When Zr2S2SeTe (P3m1) is calculated with PET-OMat-S (machine-learned potential) (remark: doubtful: it includes the strain energy of another functional's geometry), the formation energy is -1.32 eV per atom.
We ran DFT (PBE) on C₂SiTi (P6₃mc) and found that its formation energy is -0.15 eV per atom.
We ran DFT (PBEsol) on antiperovskite CInLa₃ and found that its formation energy is -0.32 eV per atom.
When the thallium gallium aluminum nitride TlGa₃AlN₅ (R3m) is calculated with SCAN (remark: doubtful: it includes the strain energy of another functional's geometry), the formation energy is -0.43 eV per atom.
When ordered In₀.₅Ga₀.₅Se₀.₂₅Te₀.₇₅ (Fmm2) is calculated with BLYP (remark: doubtful: it includes the strain energy of another functional's geometry), the formation energy is -0.36 eV per atom.
We ran r2SCAN+rVV10 on ordered Mg₀.₅Zn₀.₅O (Fd-3m) (remark: doubtful: it includes the strain energy of another functional's geometry) and found that its formation energy is -2.35 eV per atom.
We ran DFT-LDA on the strontium gold nitride Sr₂AuN (Cmcm) and found that its formation energy is -0.93 eV per atom.
When the tin germanide SnGe₅ (I-4m2) is calculated with r2SCAN meta-GGA, the formation energy is 0.04 eV per atom.